crystal	functional	shortest distance to an Ir atom at the bottom of the step [Å]	adatom Bader charge at the step's foot [e]	absolute Hirshfeld spin magnetic moment at the base of the step [μ_B]
isolated Zn adatom at a close-packed step edge of Ir(100)	r2SCAN+rVV10	2.58	0.51	0.00